compound; space group; case; functional; remark; result
zinc-blende CdTe; F-43m; Os on Cd's site, net spin 0 μB at charge +2 and 1 μB at charge +1; DD-r2SCAN; -; "mass-weighted displacement ΔQ between the charge states (+2/+1) 5.33 amu^½ Å; largest displacement of an atom between the charge states (+2/+1) 0.18 Å"
ZrSiO4; I41/amd; La on Zr's site next to a vacancy of O, charge 0, spin 1/2, about Cs symmetry, nucleus: La with 7 O at 2.31 to 2.45 Å, part of the defect, 3.62 Å from the atom with the most spin; r2SCAN on HSE06 geometries; "this charge is never the stable one; the isotropic part lacks core polarization"; "isotropic ¹³⁹La hyperfine coupling a 120 MHz; axial ¹³⁹La hyperfine coupling b (A∥ = a + 2b) 28.0 MHz"
amorphous 3:2:1 indium-gallium-zinc oxide; -; "O atom (bonded to 2 In and 2 Zn; 3.40 Å from the defect) at an O vacancy holding one H (charge -1; as H on metal; the missing O was bonded to 2 In, 1 Ga and 1 Zn; nearest metals Ga at 2.1 Å, In at 2.1 Å, Zn at 2.5 Å, In at 2.5 Å and In at 3.6 Å)"; HSE06 on r2SCAN geometries; "such values missed their lab check; a learned potential made the glass; metals trap two of the electrons, and in HSE06 such forms are almost never as stable as charge +1; includes a lasting rearrangement of the glass"; quadrupole coupling C_Q of ¹⁷O 2.06 MHz
amorphous Al2O3/amorphous InGaZnO4 heterostructure; -; "In atom (bonded to 5 O at 2.07 to 2.37 Å and 1 N at 2.29 Å; bonded to the added N; 0.5 Å into the amorphous Al2O3 from the interface) at an O vacancy with added N (charge +5; 1.8 Å into the amorphous Al2O3 from the interface) in a stack"; r2SCAN ΔSCF on HSE06 geometries; "atoms' shifts narrowly missed their lab check; one small model of the interface; includes a wider rearrangement of the stack; an unsure alignment; atoms move off their sites; the band offset between the layers probably has the wrong sign"; core-level In 3d binding-energy shift (relative to the mean line inside the amorphous InGaZnO4 without the defect) 1.34 eV
the aqueous cleavage of the Ge-Ge bond of Ge(GeH3)2F-GeH3 (a cluster model of germanium) by OH⁻; -; 3 further explicit waters, etchant at 1 mol/L, associative path; ωB97M-V/SMD//B3LYP-D4; "this method missed its lab check; ωB97M-V's barriers for Ge and SiGe are far above those from measured etch rates"; "Gibbs energy barrier at 25 °C (largest rise from the reactants or any minimum reached first) 93.8 kJ/mol; log10 of the Eyring rate per bond in s⁻¹ (25 °C, 1 mol/L of etchant) -3.6; log10 of the second-order Eyring rate constant per bond in L mol⁻¹ s⁻¹ (25 °C, dilute limit) -1.9"
interstitial O near the a-Al2O3/a-In3GaZn2O8 interface; -; d = 1.3 Å from interface 1 into a-Al2O3, bonding: 2 O (q = +2), 3 Al (q = -2); HSE06 hybrid DFT; "one site in one model; a metastable level; the defect moves or rebonds away from this site; its depth differs with its charge; this method missed its lab check"; "transition level above valence band of amorphous In3GaZn2O8 (-1/-2) 1.36 eV; transition level below conduction band of amorphous In3GaZn2O8 (-1/-2) 0.90 eV; transition level above valence band of amorphous Al2O3 (-1/-2) 1.25 eV; transition level below conduction band of amorphous Al2O3 (-1/-2) 4.19 eV"
zinc-blende indium monophosphide; -; Pt on the In site, ground-state structure at each charge state q; HSE06 hybrid DFT; the spin is unsure; "change in formation energy at a hydrostatic volume change of -1.5% (charge +1, Fermi level at the valence band top) -85 meV; change in formation energy at a hydrostatic volume change of +1.5% (charge +1, Fermi level at the valence band top) 81 meV; change in formation energy at -2% biaxial strain in the (001) plane in the most favourable orientation (charge +1, Fermi level at the valence band top) -110 meV; change in formation energy at +2% biaxial strain in the (001) plane in the most favourable orientation (charge +1, Fermi level at the valence band top) 95 meV; change in formation energy at -1% strain under uniaxial stress along [110] in the most favourable orientation (charge +1, Fermi level at the valence band top) -4 meV; change in formation energy at +1% strain under uniaxial stress along [110] in the most favourable orientation (charge +1, Fermi level at the valence band top) 25 meV"
freestanding (111)-oriented nonpolar Pbcn Hf0.5Zr0.5O2 thin film with a thickness of 2 cation layers; -; Miller indices referred to a 4.9 × 5.7 × 5.2 Å cell, alternating Hf and Zr planes, clean surface; PBEsol on r2SCAN+rVV10 geometries; "not checked against measurements; it may have no barrier to the lower form; only metastable"; "surface energy (mean of both faces) 1.27 J/m²; magnitude of the difference between its faces' vacuum levels 0.20 eV"
ordered Ga0.875Al0.125As; F-43m; Ni on the Ga site, ordered alloy, Wyckoff position 4a, coordinated by 4 As at an average distance of 2.46 Å; r2SCAN with HSE06 band edges; "spin-orbit coupling matters here, and is left out; less sure for a partly filled d or f shell; this method missed its lab check"; "transition level above valence band (0/-1) 0.51 eV; transition level below conduction band (0/-1) 0.98 eV"
bare Ru(0001) surface; -; "band of the skeletal bend at CH2 bonded to C and two Ru (mixed with the symmetric Ru-C stretch of CH2 bonded to C and two Ru; one mode per cell) at the reacting site after the step Et* → CH2=CH2* + H* (earlier: Et is adsorbed alone), A_cell = 1.0 nm²"; DFT (PBEsol); "not checked against measurements; the product may have lower forms"; infrared intensity (per cell, field normal to the surface) 0.0 km/mol
amorphous 2:3:1 indium-gallium-zinc oxide; -; O atom (bonded to 1 In, 2 Ga and 1 Zn at 1.88 to 2.33 Å), pristine, quenched model 6; r2SCAN meta-GGA; "such values missed their lab check; a learned potential made the glass"; "quadrupole coupling C_Q of ¹⁷O 4.02 MHz; field-gradient asymmetry η 0.58"
bare rutile SnO2(110); -; ordered monolayer of the amine C10H6F17N (R-NH2 → RNH2*, R = 1H,1H,2H,2H-perfluorodecyl), 1.86 molecules per nm², 2 per cell; rev-vdW-DF2; "this kind of calculation missed its lab check; sensitive to the slab's thickness"; monolayer thickness (from the uncoated surface's top atom to the molecules', not counting H) 8.1 Å
cubic zinc monoselenide; -; Li on the Zn site, q = -1, point group T_d; r2SCAN meta-GGA; -; "mean distance from Li to 4 Se neighbours (for the defect's Li, 64-site cell, one k-point) 2.473 Å; net spin moment 0 μB"
lone Y ad-atom on Pd(111); -; -; transition-state theory on r2SCAN+rVV10 with PBEsol's prefactor; "this method missed its lab check on barriers; the slab's magnetism may be an artefact; only a scale, as the barrier is under 3 kT"; "rate per path of hopping in the easiest direction (250 °C) 1.8e+11 s⁻¹; rate per path of hopping in the easiest direction (400 °C) 3e+11 s⁻¹"
amorphous HfO2 capacitor with TaN(001) electrodes and 4.8 excess O atoms per nm²; -; "N atom (bonded to 5 Ta at 2.10 to 2.23 Å; 3.1 Å from the defect's centre; in the electrode's outer plane) at Si on Hf's site (3.0 Å into the amorphous HfO2 from the electrode's outer plane) in a stack"; r2SCAN ΔSCF; "atoms' shifts narrowly missed their lab check; one small model of the interface; the stack has a lower, rebuilt form; includes a wider rearrangement of the stack"; core-level N 1s binding-energy shift (relative to the same atom without the defect) 0.05 eV
diamond cubic Si; Fd-3m; C on Si's site next to interstitial Fe, net spin 3 μB at charge +1 and 2 μB at charge 0, in a metastable form at charge +1; HISS; the pair isn't bound at some charges; "mass-weighted displacement ΔQ between the charge states (+1/0) 1.17 amu^½ Å; largest displacement of an atom between the charge states (+1/0) 0.11 Å"
wurtzite AlN; P63mc; S on N's site next to Zn on Al's site, in its lowest form at each charge; HSE06 hybrid DFT; not checked against measurements; "lowest principal value of the elastic dipole (positive if it expands the crystal) (charge +1, Fermi level at the valence band top) 17.4 eV; middle principal value of the elastic dipole (positive if it expands the crystal) (charge +1, Fermi level at the valence band top) 19.9 eV; highest principal value of the elastic dipole (positive if it expands the crystal) (charge +1, Fermi level at the valence band top) 22.9 eV"
the gas-phase protolysis Pt(MeCp)(CH3)3 + (CH3)3CNH2 → Pt((CH3)3CNH)(MeCp)(CH3)2 + CH4; -; -; ωB97X-D3(BJ); -; "activation entropy at 298 K and 1 bar (from separated reactants, singlet path) -195.5 J/(mol K); zero-point contribution to the activation enthalpy (from separated reactants, singlet path) -9.8 kJ/mol"
gaseous Se(OMe); -; name: methoxoselenium; G0W0@ωB97X-D3(BJ)//ωB97X-D3(BJ); not checked against measurements; "binding energy of occupied level 1 (counted from the highest, with levels of like energy grouped) 8.9 eV; binding energy of occupied level 2 (counted from the highest, with levels of like energy grouped) 9.3 eV; binding energy of occupied level 3 (counted from the highest, with levels of like energy grouped) 9.6 eV; binding energy of occupied level 4 (counted from the highest, with levels of like energy grouped) 11.7 eV; binding energy of occupied level 5 (counted from the highest, with levels of like energy grouped) 12.7 eV; binding energy of occupied level 6 (counted from the highest, with levels of like energy grouped) 12.7 eV"
Ta2AlC; P63/mmc; Os diffusing by the vacancy mechanism, substitutional on the Al site, paired with V_Al; PBEsol on r2SCAN geometries; "the same calculation in r2SCAN missed its lab check; diffusion in real samples may be far faster"; activation energy of diffusion with equilibrium vacancies (against bulk Al) 4.09 eV
amorphous In-Zn oxide (In:Zn = 5:1); -; In atom (bonded to 6 O at 2.09 to 2.40 Å), defect-free, quenched sample 5; r2SCAN meta-GGA; "such values missed their lab check, which had only other elements; a learned potential made the glass"; "quadrupole coupling C_Q of ¹¹⁵In -212 MHz; field-gradient asymmetry η 0.54"
PtAl2; Fm-3m; Ar migration by the interstitial mechanism, at rest Ar takes a site of Pt and pushes that atom out; PBEsol + harmonic transition-state theory on rescaled r2SCAN geometries and vibrations; "not checked against measurements; the lowest interstitial has a host atom off its site, which may take a high barrier to reach; in the undisturbed crystal it would dissolve less, bind to vacancies much more strongly and perhaps move faster; the saddle has a very soft mode, so its vibrations are rough; one saddle of the network is mostly a move of host atoms, with an assumed prefactor; reaching this path from the most stable site may cost more"; "log10 of the diffusivity in m²/s (100 °C) -29.0; log10 of the diffusivity in m²/s (400 °C) -19.1; log10 of the diffusivity in m²/s (800 °C) -14.5; activation energy of diffusion (Arrhenius slope at 400 °C) 1.65 eV; log10 of the diffusion prefactor D0 in m²/s (400 °C) -6.7"
aqueous [VO(HPO4)(H2O)4]; -; "distorted octahedral, doublet, ligand bound by 1 phosphoryl O, protonated at phosphoryl O; ligand, in any protonation state: phosphate"; B3LYP-D4/C-PCM with no outer waters; -; "bond length from V to the ligand's phosphoryl O 1.923 Å; bond length from V to oxo 1.588 Å; shortest bond length from V to water 2.042 Å; longest bond length from V to water 2.276 Å"
ZnInGaO4; R3m; interstitial Al, ordered model, charge +3, no free-carrier scattering, averaged over directions; HSE06 (partly with r2SCAN force constants) + T-matrix and Boltzmann transport; "the same calculation in r2SCAN missed its lab check on dopants that give free carriers; the defect's scattering is probably a little low; the real, disordered material conducts heat much less well"; "lattice thermal conductivity at 300 K (1e17 defects/cm³) 24.6 W/(m K); lattice thermal conductivity at 300 K (1e18 defects/cm³) 24.3 W/(m K); lattice thermal conductivity at 300 K (1e19 defects/cm³) 22.4 W/(m K); lattice thermal conductivity at 300 K (1e20 defects/cm³) 15.1 W/(m K); lattice thermal conductivity at 300 K (1e21 defects/cm³) 6.94 W/(m K)"